DFT results

Within DFT (PBEsol), C2SiTi (R3m) is found to have a lowest zone-center optical phonon frequency (negative if imaginary) of 164.3 cm^-1, an average high-frequency dielectric constant of 13.30 and a directionally averaged long-wavelength refractive index of 3.647. Within DFT (PBEsol), Cd2SSe (R3m) is found to have a lowest zone-center optical phonon frequency (negative if imaginary) of 37.39 cm^-1. Al4P3As (R3m) was studied in r²SCAN+D3(BJ), where its lowest zone-center optical phonon frequency (negative if imaginary) equals 73.35 cm^-1. CuNi4AlSe8 (copper nickel aluminum selenide) (F-43m) was studied in PET-OMat-S (machine-learned potential), where its lowest zone-center optical phonon frequency (negative if imaginary) equals 89.53 cm^-1. Sn5C3 (tin carbide) (Pmm2) was studied in PET-MAD-S 1.6 (machine-learned potential), where its lowest zone-center optical phonon frequency (negative if imaginary) equals 58.88 cm^-1. Within DFT-LDA, BaCdFP (P4/nmm) (+3% biaxial strain in the (001) plane) is found to have a lowest zone-center optical phonon frequency (negative if imaginary) of 59.54 cm^-1. ordered SnS0.5Se0.5 (P4/mmm) (-1.6% uniaxial strain along [100]) was studied in r2SCAN meta-GGA, where its lowest zone-center optical phonon frequency (negative if imaginary) equals -115.7 cm^-1. Within PET-OMat-S (machine-learned potential), AlSb (aluminum antimonide) (Cmcm) (+3% uniaxial strain along [010]) is found to have a lowest zone-center optical phonon frequency (negative if imaginary) of 52.96 cm^-1. Within DFT (PBEsol), BiPS4 (Cmcm) is found to have a lowest zone-center optical phonon frequency (negative if imaginary) of -33.06 cm^-1. cubic HfO2 (Fm-3m) was studied in PET-MAD-S 1.6 (machine-learned potential), where its lowest zone-center optical phonon frequency (negative if imaginary) equals 227.8 cm^-1. ordered Mg0.25Hg0.75S0.5Se0.5 (Amm2) was studied in SevenNet-0 (machine-learned potential), where its lowest zone-center optical phonon frequency (negative if imaginary) equals 19.91 cm^-1. intermetallic PdAu2In3 (R3m) was studied in PET-MAD-S 1.6 (machine-learned potential), where its lowest zone-center optical phonon frequency (negative if imaginary) equals 29.63 cm^-1. Within r2SCAN meta-GGA, Pb3ZrTi2O9 (lead zirconium titanium oxide) (Pmm2) is found to have a lowest zone-center optical phonon frequency (negative if imaginary) of 43.02 cm^-1, an average high-frequency dielectric constant of 5.838 and a directionally averaged long-wavelength refractive index of 2.416. Within MACE-MPA-0 (machine-learned potential), IRbSe4 (F-43m) is found to have a lowest zone-center optical phonon frequency (negative if imaginary) of -106.1 cm^-1. InTe (indium telluride) (Pnnm) was studied in DFT (PBEsol), where its lowest zone-center optical phonon frequency (negative if imaginary) equals 30.76 cm^-1. Within PET-OMat-S (machine-learned potential), D022 Al3Nb (+2.25% shear strain between [110] and [001]) is found to have a lowest zone-center optical phonon frequency (negative if imaginary) of 174.8 cm^-1. wurtzite AlN (P63mc) was studied in DFT (PBE), where its lowest zone-center optical phonon frequency (negative if imaginary) equals 237.4 cm^-1. L21 AgAuZn2 (+1.6% biaxial strain in the (001) plane) was studied in SevenNet-l3i5 (machine-learned potential), where its lowest zone-center optical phonon frequency (negative if imaginary) equals 78.48 cm^-1. Within DFT (PBEsol), spinel Ge3N4 (-0.75% biaxial strain in the (001) plane) is found to have a lowest zone-center optical phonon frequency (negative if imaginary) of 147.5 cm^-1. SrPbTi2O6 (strontium lead titanium oxide) (Imm2) was studied in SevenNet-0 (machine-learned potential), where its lowest zone-center optical phonon frequency (negative if imaginary) equals -41.45 cm^-1. Within DFT (PBEsol), ordered Na0.75Li0.25I (P-43m) is found to have a lowest zone-center optical phonon frequency (negative if imaginary) of 23.30 cm^-1 and an average high-frequency dielectric constant of 2.801. CoNi2Cu (C2/m) was studied in EAM (force field), where its lowest zone-center optical phonon frequency (negative if imaginary) equals 134.4 cm^-1. rock salt CTi (Fm-3m) (+2% uniaxial strain along [001]) was studied in r2SCAN meta-GGA, where its lowest zone-center optical phonon frequency (negative if imaginary) equals 461.7 cm^-1. intermetallic SnAl3 (Cmmm) was studied in DFT (PBEsol), where its lowest zone-center optical phonon frequency (negative if imaginary) equals 43.38 cm^-1.